Computed values

strontium zirconium iridium oxide (Sr2ZrIrO6) in C2/m, #12, at a pressure of 4 GPa by GGA-PBEsol => magnetization M 0.06 μ_B/atom